First-principles data

PtAgCu3 (R3m, No. 160), +2.4% equibiaxial strain in (11-20) by PW91 → N(E) within ~0.2 eV of EF 0.342 states/eV per atom
SrPbF4 (P4/mmm, No. 123) by GW (G0W0@PBE) → calculated energy gap 6.6 eV
MgZnSe2 (Cm), +0.8% biaxial strain in the (100) plane by DFT (r2SCAN) → longest Zn–neighbour distance in the first coordination sphere 2.483 Å, out-of-plane strain normal to (100) -0.745 %
Fe6PtPd5 (P4/mmm, No. 123) by EAM (force field) → second-order elastic constant C44 86.21 GPa
SnMoTe4, nanosheet by BLYP → N(E) within ~0.2 eV of EF 0.719 states/eV per atom
MgZn2O3 (Cm), +1% biaxial strain in the (010) plane by MACE-MPA-0+D3(BJ) (machine-learned potential) → atomic volume 12 Å³/atom
CoPtNi2 (C2/m) by MACE-MPA-0 (machine-learned potential) (remark: without LO-TO splitting) → highest phonon wavenumber at q = 0 (without LO–TO splitting) 238 cm-1
CuPd2AuSn2 (P-3m1) by PET-OMat-S (machine-learned potential) → atomic volume 18 Å³/atom
Pd3Nb2Se8 (Pbam, No. 55), -2% equibiaxial strain in (001) by HSE06@PBE → calculated energy gap 0.9 eV
ordered SnS0.5Se0.5 (Pmm2, No. 25), +1% equibiaxial strain in (001) by r²SCAN+SOC → atomic volume 27 Å³/atom
cubic CsPbBr3 (Pm-3m), +2.4% uniaxial strain along [110], other dimensions held by HSE06@PBE → calculated minimum direct band gap 2.406 eV
Si3GeO8 (Pmmm), +1.5% uniaxial strain along [100], other dimensions held by DFT (PBEsol) → hole effective mass (harmonic mean over directions) 1.238 m0, energy difference ΔE with respect to the unstrained lattice 3.449 meV per atom, uniaxial stress (+ tensile, − compressive) 9.424 GPa
FeB2 (Pnma), +2% biaxial strain in the (010) plane, other dimensions held by GW (G0W0@PBE) → calculated energy gap 0.5 eV
NaAlTe2 (I4/mcm, No. 140), +4.5% strain along [100], no Poisson relaxation by DFT (PBEsol) (remark: doubtful) → hole effective mass (harmonic mean over directions) 0.727 m0
ordered Zr0.5Hf0.5O2 (P4/mmm, No. 123), P = 15 GPa by GW (G0W0@LDA) → calculated minimum direct band gap 5.231 eV
Pb2HfZrO6 (P4/mmm, No. 123) by HSEsol → calculated minimum direct band gap 3.422 eV
IrNi3Si4 (Pm, No. 6) by GFN1-xTB (tight binding) (remark: doubtful: it relaxed to a cell whose proportions differ from the given one's by over 8%) → bulk modulus B0 111 GPa
Zn2InAlO5 (P63/mmc, No. 194), +1% equibiaxial strain in (0001) by DFT (LDA) → atomic volume 11 Å³/atom
ZrSiO4 (F-43m), on the lattice of GeSiO4 by DFT (PBEsol) → mean distance to the closest neighbouring atom 1.570 Å, average distance from the Zr site to its 4 nearest neighbors 1.806 Å
sulfur (S) (Pm-3m, No. 221) by PET-OMat-S (machine-learned potential) → bulk modulus B0 90 GPa [observed: S (amorphous, glassy): bulk modulus = 7.9 GPa (273 K)]
KAsO2 (Pbcm) by DFT (PBE) → calculated minimum direct band gap 3.795 eV
ordered Ge0.2Si0.8 (R3m, No. 160) by GFN1-xTB (tight binding) → lowest ω_opt(Γ) (< 0 if imaginary) 54.66 cm-1
Mn3Ni (Pm-3m, No. 221) by SCAN (remark: doubtful: it includes the strain energy of another functional's geometry) → formation energy 0.3 eV per atom
Al2CoCu (P4/mmm, No. 123) by DFT (PBEsol) → formation energy -0.4 eV per atom